Simulation summary

| Formula | Symmetry | System | Method | Remark | Result |
|---|---|---|---|---|---|
| monoclinic ScMnCo₂C | P2/m | iron-on-cobalt substitution, 1 in 12 | DFT-PBEsol | - | average DOS within approximately ±0.4 eV of the Fermi level 0.776 states/eV per atom; electron spin polarization in an energy window around EF -42.45 %; net spin magnetisation per cell 12.63 μB; largest local spin magnetic moment μ_spin 1.224 μB |
| monoclinic LaRhSb₂ | C2/m | palladium-on-rhodium substitution, 1 in 8 | SCAN+rVV10 | doubtful: the cells may differ in a second way, such as a distortion that only some of them made, so their differences needn't come from the stated change | average DOS within approximately ±0.4 eV of the Fermi level 0.588 states/eV per atom |
| hexagonal Ca₂Mg₆Y | P6/mmm | neutral calcium-on-magnesium antisite, 27-atom cell | DFT-r2SCAN | - | average DOS within approximately ±0.4 eV of the Fermi level 0.793 states/eV per atom |
| trigonal Hf₃Au₂CuAl₃ | P31m | neutral gold-on-aluminum antisite, 27-atom cell | DFT-r2SCAN | - | average DOS within approximately ±0.4 eV of the Fermi level 0.343 states/eV per atom |